Simulation summary

Calculations on AlPO₄ [I4̄] with r2SCAN yield a bulk modulus B of 21 GPa. As measured, AlPO4 (berlinite, P3121) has a bulk modulus of 29.3 GPa (298 K, adiabatic, constant electric field).
With r2SCAN+rVV10, we obtain for ThHgCl₆ [R3̄] a hole effective mass mh* in the (001) plane of 5.0 mₑ and a c-axis hole mass mh,c of 4.2 mₑ.
With r2SCAN, we obtain for Sn₂Ag₃Mg [Cmcm] an intraband plasma frequency of 5.41 eV, a Fermi velocity vF (rms) of 8.59 ×10⁵ m/s, a ρ0λ product of 15.3 ×10⁻¹⁶ Ω m², a minimum plasma energy ħω_p of 4.96 eV, a maximum plasma energy ħω_p of 5.79 eV and a ρ × λ (best axis) of 13.4 ×10⁻¹⁶ Ω m².
Calculations on Au₂PtIrBa₆ [R3] with r2SCAN yield a ΔHf of -0.6 eV/atom.